First-principles data

Crystal  Symmetry  System  Functional  Result
AgAlS2  P3m1, trigonal  +2% uniaxial strain along [1-100]  DFT (PBEsol)  average lateral strain -0.503 %
GaAlO3  R32, rhombohedral  at 5 GPa  PET-OMAD-S (machine-learned potential)  volume per atom 9 Å³ per atom
B4P3N  P-43m, cubic  -  HSE06@PBE  computed minimum direct band gap 1.401 eV
Al3P2As  P3m1  -  revPBE  average electron effective mass 0.32 m₀